Simulation summary

r2SCAN+rVV10 run on Cu₂SiTe₂Se (Imm2, orthorhombic) finished: energy of formation = -0.14 eV/atom
r²SCAN run on CoZn₃ (I4/mmm, tetragonal) finished: energy of formation = -0.03 eV/atom